Calculated properties

* GeC (germanium carbide) (Pm), [100] axis strained by +2%, remaining dimensions unchanged: optB88-vdW electronic density of states near the Fermi level (within about 0.4 eV) 0.227 states/eV per atom
* ScAlN2 (R-3m), +2% uniaxial strain along [11-20]: optB88-vdW V/N 10.0 Å³/atom
* InBSb2 (P3m1): DFT (PBEsol) E_f 0.36 eV atom⁻¹
* SnGeSi (P3m1): GFN1-xTB (tight binding) V/N 26.2 Å³/atom
* GeSi15 (Amm2), +1% equibiaxial strain in (010): GFN1-xTB (tight binding) calculated E_g^dir 0.502 eV
* Sc2YGaAs4 (Pmmm), at 5 GPa: rSCAN electronic density of states near the Fermi level (within about 0.2 eV) 0.142 states/eV per atom
* β-germanium(IV) nitride, +2.25% uniaxial deformation along [1-100]: B3LYP calculated energy band gap 3.88 eV
* TiCo4Al (F-43m): MACE-MPA-0 (machine-learned potential) isotropic shear modulus μ (Hill approximation) 71.97 GPa, isotropic Young's modulus in the Voigt–Reuss–Hill (VRH) scheme 192.1 GPa, C11 268.8 GPa, C12 155.6 GPa, C44 84.51 GPa, Poisson's ratio (Hill) 0.334
* KCr2F7 (Cmmm): PBE+U largest on-site spin moment 2.900 μ_B
* Si (Ia-3), -1% biaxial strain in the (001) plane: SCC-DFTB (tight binding) frequency of the lowest Γ-point optical mode (negative values denote imaginary frequencies) 168.4 cm⁻¹
* MnFe2Co (Immm): MEAM (force field) isotropic shear modulus μ (Hill approximation) 63.36 GPa, isotropic Young's modulus in the Voigt–Reuss–Hill (VRH) scheme 170.3 GPa, Poisson's ratio (Hill) 0.344, longitudinal wave velocity of the polycrystalline aggregate 5.748 km s⁻¹, polycrystalline transverse sound velocity 2.803 km s⁻¹, Debye temperature (elastic) 414.0 K
* Cu (Fm-3m), +1.6% uniaxial strain along [111]: DFT (PBEsol) electronic density of states near the Fermi level (within about 0.2 eV) 0.299 states/eV per atom, average band velocity magnitude at E_F 10.85 10⁵ m/s, E_strain 1.160 meV/atom
* HfTiSn2O8 (P3m1), +1.5% uniaxial strain along [0001]: DFT (PBE) hole conductivity effective mass (directional harmonic mean) 3.760 m_0, E_strain 1.031 meV/atom, stress along the uniaxial loading direction (positive for tension) 0.828 GPa
* MgSnTe2 (P4/mmm): MACE-MPA-0 (machine-learned potential) isotropic shear modulus μ (Hill approximation) 20.65 GPa, isotropic Young's modulus in the Voigt–Reuss–Hill (VRH) scheme 52.30 GPa, C11 63.48 GPa, C12 30.81 GPa, C13 18.28 GPa, C33 74.29 GPa
* MgZn4S5 (I-4): r2SCAN meta-GGA E_f -1.11 eV atom⁻¹
* YSc2In3N6 (Cm): DFT (PBEsol) hole conductivity effective mass (directional harmonic mean) 0.562 m_0
* Mg4TeO7 (F-43m), -3.6% (001) biaxial strain, out-of-plane dimension fixed: DFT (PBEsol) (remark: doubtful) hole conductivity effective mass (directional harmonic mean) 1.912 m_0
* LiAgMn2O4 (P2/m), magnetic moments reversed on every other (100) plane: DFT (PBE) theoretical density 5.354 g/cc, mean nearest-neighbour distance 2.003 angstrom
* InAlN2 (P3m1): PET-OMat-S (machine-learned potential) V/N 13.3 Å³/atom
* NaLaZr2O6 (Imm2): DFT (PBEsol) cell parameter a 5.784 angstrom, unit-cell parameter b 8.059 angstrom, c-axis length 5.732 angstrom, theoretical density 5.473 g/cc, mean nearest-neighbour distance 2.140 angstrom, shortest Zr nearest-neighbour distance 2.070 angstrom
* tetragonal BTO, +0.5% uniaxial deformation along [001]: MACE-MPA-0 (machine-learned potential) frequency of the lowest Γ-point optical mode (negative values denote imaginary frequencies) -143.4 cm⁻¹
* NaMgVO4 (Cmcm), [001] axis strained by +2%, remaining dimensions unchanged: DFT (PBEsol) E_strain 2.165 meV/atom, stress along the uniaxial loading direction (positive for tension) 3.172 GPa
* HgCd2S2Se (P3m1): PET-OMat-S (machine-learned potential) isotropic shear modulus μ (Hill approximation) 16.05 GPa, isotropic Young's modulus in the Voigt–Reuss–Hill (VRH) scheme 43.38 GPa, C11 75.28 GPa, C12 37.56 GPa, C13 32.60 GPa, C33 81.61 GPa
* Ba3Hf2SnO9 (Cmmm), at 10 GPa: DFT (PBE) conduction-band effective mass 0.56 m_0